CoAgGe<sub>2</sub> [Pmn2<sub>1</sub>, No. 31] was studied in PBEsol, where its lattice constant a equals 3.377 Å, its lattice constant b equals 5.800 Å, its lattice constant c equals 6.196 Å, its density equals 8.540 g/cm³ and its mean distance to the nearest neighbour equals 2.408 Å.

Within r2SCAN, Ni<sub>2</sub>HfTiO<sub>6</sub> [R3, No. 146] (+0.8% biaxial strain in the (0001) plane) is found to have a lattice constant a of 5.203 Å, a lattice constant c of 13.66 Å, a density of 6.838 g/cm³, a mean distance to the nearest neighbour of 1.973 Å, a shortest distance from Ni to its first shell of neighbours of 2.036 Å and a longest distance from Ni to its first shell of neighbours of 2.146 Å.

Within PBE, FeZnSSe [Cm, No. 8] (+1.6% biaxial strain in the (001) plane) is found to have a lattice constant a of 6.817 Å, a lattice constant b of 3.989 Å, a lattice constant c of 6.679 Å, a density of 4.493 g/cm³, a mean distance to the nearest neighbour of 2.370 Å and a shortest distance from S to its first shell of neighbours of 2.328 Å.

Cd4S3Se [Cm] (-4.5% biaxial strain in the (001) plane) was studied in PBE, where its lattice constant a equals 14.96 Å, its lattice constant b equals 4.056 Å, its lattice constant c equals 7.545 Å, its density equals 5.014 g/cm³, its mean distance to the nearest neighbour equals 2.550 Å and its shortest distance from S to its first shell of neighbours equals 2.533 Å.

ordered MoS<sub>0.75</sub>Se<sub>1.25</sub> [P3m1, No. 156] was studied in PBE+D3(BJ), where its lattice constant a equals 3.226 Å, its lattice constant c equals 24.97 Å, its density equals 6.455 g/cm³ and its mean distance to the nearest neighbour equals 2.474 Å.

Within PBEsol, Fe<sub>2</sub>PtNi [Pmmm, No. 47] (+3% biaxial strain in the (001) plane) is found to have a lattice constant a of 2.694 Å, a lattice constant b of 3.721 Å, a lattice constant c of 5.067 Å, a density of 11.95 g/cm³, a mean distance to the nearest neighbour of 2.471 Å and a shortest distance from Pt to its first shell of neighbours of 2.534 Å.

Au4CeSi2 [Cmmm] was studied in PBE, where its lattice constant a equals 4.379 Å, its lattice constant b equals 13.97 Å, its lattice constant c equals 4.369 Å, its density equals 12.23 g/cm³, its mean distance to the nearest neighbour equals 2.579 Å and its shortest distance from Si to its first shell of neighbours equals 2.346 Å.

HfTa<sub>3</sub>C<sub>4</sub> [Pm-3m, No. 221] (at 7.5 GPa) was studied in PBE, where its lattice constant a equals 4.481 Å, its density equals 14.20 g/cm³, its mean distance to the nearest neighbour equals 2.241 Å, its shortest distance from C to its first shell of neighbours equals 2.241 Å, its longest distance from C to its first shell of neighbours equals 2.241 Å and its change in volume equals -2.317 %.